First-principles data

Calculations on Cr on B's site in BN (F-43m) (charge +1, spin 1, about Td symmetry) with DFT-HSE06 yield a total boron spin population of 0.14 electrons, a total chromium spin population of 1.97 electrons and a total nitrogen spin population of -0.10 electrons. Calculations on the B–Sn complex (B<sub>C</sub>–Sn<sub>C</sub>) in cubic diamond (C) (S = 1/2 center, net charge 0, symmetry ~C3v) with r2SCAN on HSE06 geometries yield a total boron spin population of 0.36 electrons, a total carbon spin population of 0.49 electrons and a total tin spin population of 0.15 electrons.